1. Ho3Hg in Pnma: DFT-PBE (remark: 4f moments left out) net moment 0.00 μB/atom
2. PuNi3-type YNi3: DFT-r2SCAN net moment 0.16 μB/atom; vs experiment: saturation moment per atom 0.04 μB